## a-InGaZnO4 at a low density of 5.53 g/cm³, O atom (neighbours Zn at 2.03 Å (which has 4 O), In at 2.07 Å (5 O), In at 2.12 Å (5 O), In at 2.42 Å (4 O); 4.47 Å from the defect) at an O vacancy holding one H (charge 0; as H on metal; the missing O was bonded to 1 In, 1 Ga and 1 Zn; nearest metals Ga at 1.7 Å, Zn at 2.2 Å, In at 2.6 Å, Zn at 3.1 Å and Zn at 3.5 Å)
LAK on r²SCAN geometries results
remark: a learned potential made the glass; this form is never the stable one in HSE06
local s spin magnetization inside the PAW sphere: 0.010 electrons
p spin population ρp inside the atom's PAW sphere: 0.063 electrons

## Ga2O3 with an amorphous structure, O atom (neighbours Ga at 1.86 Å (which has 4 O), Ga at 1.88 Å (4 O), Ga at 1.92 Å (2 O); 2.72 Å from the defect) at an O vacancy with one H 2.1 Å away (charge 0; as H on metal; the missing O was bonded to 2 Ga; the metals nearest to the vacant site are Ga at 1.2 Å, Ga at 2.2 Å, Ga at 3.2 Å, Ga at 3.5 Å and Ga at 3.5 Å)
HSE06 on r²SCAN geometries results
remark: a learned potential made the glass; this form is never the stable one in HSE06
local s spin magnetization inside the PAW sphere: 0.006 electrons
p spin population ρp inside the atom's PAW sphere: 0.021 electrons

## amorphous gallium zinc oxide with an atomic Ga:Zn ratio of 1:2, Ga atom (neighbours O at 1.82, 1.83 and 1.86 Å; nearest metal Zn at 2.98 Å; 1.74 Å from the defect) with the most spin in its sphere at an O vacancy (charge +1; the missing O was bonded to 3 Ga and 1 Zn; nearest metals Ga at 1.7 Å, Ga at 1.9 Å, Ga at 2.3 Å, Zn at 2.4 Å and Ga at 3.1 Å)
LAK on r²SCAN geometries results
remark: a learned potential made the glass; this form is never the stable one in HSE06
local s spin magnetization inside the PAW sphere: 0.042 electrons
p spin population ρp inside the atom's PAW sphere: 0.075 electrons
atomic d spin population ρd within the PAW radius: 0.012 electrons

## amorphous gallium zinc oxide with an atomic Ga:Zn ratio of 5:1, Ga atom (neighbours O at 1.81, 1.84, 1.86 and 1.86 Å; nearest metal Ga at 2.99 Å; 4.68 Å from the defect) at an O vacancy holding one H (charge 0; as H on metal; the missing O was bonded to 3 Ga; nearest metals Ga at 2.0 Å, Ga at 2.0 Å, Ga at 2.1 Å, Ga at 3.2 Å and Ga at 3.4 Å)
r²SCAN results
remark: a learned potential made the glass; it may ionize in a larger cell; this form is never the stable one in HSE06
local s spin magnetization inside the PAW sphere: 0.010 electrons
p spin population ρp inside the atom's PAW sphere: 0.004 electrons
atomic d spin population ρd within the PAW radius: 0.001 electrons